Calculations on CGeSi (space group Ima2) with GGA-PBEsol yield a volume of 13.5 Å³/atom. Calculations on LiAg₂NiO₃ (lithium silver nickel oxide) (space group P1) with PBE+U yield a largest spin moment on one atom of 1.320 μB.